Computed values

MnSc3Hf3N8 in R-3m by DFT (r2SCAN) → principal component of the electric field gradient at the manganese site -0.65 ×10²¹ V/m², electric field gradient asymmetry η at the manganese nucleus 0.04, magnitude of e²qQ/h at the Mn site 5.22 MHz, highest ν_NQR(Mn) 1.57 MHz, principal component of the electric field gradient at the scandium site -1.17 ×10²¹ V/m², electric field gradient asymmetry η at the scandium nucleus 0.60